Calculated properties

Within GGA-PBE, W2ZnMgO6 (space group #146) is found to have a DOS near E_F (about ±0.2 eV) of 0.512 states/eV per atom. Ru2Mg3 (space group #213) was studied in GGA-PBEsol, where its DOS near E_F (about ±0.4 eV) equals 0.507 states/eV per atom. ZnSrAsF (space group #129) (on the lattice of SrZnPF) was studied in GGA-PBEsol, where its average electron effective mass equals 0.22 m_0. ZrMgK2O4 (space group #216) was studied in GGA-PBE, where its average electron effective mass equals 0.50 m_0. VOF (space group P21/c) was studied in revTPSS, where its magnetization M equals 0.7 Bohr magnetons per atom. hexagonal diamond Sn (space group #194) was studied in GFN1-xTB (tight binding), where its polycrystalline shear modulus in the Voigt-Reuss-Hill approximation equals 21.09 GPa, its isotropic Young's modulus in the Voigt–Reuss–Hill (VRH) scheme equals 56.40 GPa, its elastic tensor component C11 equals 89.04 GPa, its elastic tensor component C12 equals 47.33 GPa, its elastic tensor component C13 equals 37.47 GPa and its elastic tensor component C33 equals 97.37 GPa. As measured, Sn (I41/amd) has a shear modulus of 20.8 GPa (polycrystal, rolled). As measured, Sn (tetragonal, I41/amd) has a Young's modulus of 49.9 GPa. Within GGA-PBE, InAl7N4P4 (space group #8) is found to have a shortest P–neighbor distance in the first coordination shell of 2.322 Å and a d_max from P to its first coordination shell of 2.432 Å. Within GGA-PBEsol, MnMgF4 (space group #65) (remark: doubtful) is found to have a hole effective mass m_h* harmonically averaged over directions of 3.567 m_0.